First-principles data

According to rev-vdW-DF2, an adsorbed B atom on the Ir(100) surface (lowest-energy site at a coverage of 1.7 B/nm²) (remark: the real surface reconstructs, unlike this one) has a B height above the topmost atoms of the clean surface of 0.75 angstrom, a shortest B–Ir distance of 2.10 angstrom and a net Bader charge of B of 0.23 e. At the rev-vdW-DF2 level, atomic boron adsorbed on the Si–Ti-terminated (210) surface of TiSi (axes b < c < a, 1.0 B atoms/nm², most stable site) shows a B height above the topmost atoms of the clean surface of 0.52 angstrom, a shortest B–Si distance of 2.04 angstrom, a shortest B–Ti distance of 2.10 angstrom and a net Bader charge of B of -1.30 e. At the rev-vdW-DF2 level, the transition state for diffusion of B into the stepped Ru(10-15) surface (1.0 B atoms/nm², between its most stable site on the surface and that up to 2.15 Å deep) (remark: the highest saddle may be that of a move along the surface; the saddle leads to a state with a displaced host atom) shows a B height above the topmost atoms of the clean surface of -0.51 angstrom, a shortest B–Ru distance of 2.02 angstrom and a net Bader charge of B of 0.02 e.